| compound | symmetry | case | method | remark | result |
|---|---|---|---|---|---|
| CuSiO3 | Pmma | Ca substituting for Cu, 1 in 8 | mBEEF | not the ground state | net spin magnetization integrated over the cell 7 μ_B; maximum local spin moment 0.723 μ_B |
| Ca2Pt4Zn3Sn intermetallic | P-4m2, no. 115 | neutral point defect V_Zn (8-fold site), 30-atom cell, μ_i = μ_i(pure element) | TM | doubtful: it includes the strain energy of another functional's geometry | ΔE_f 1.42 eV |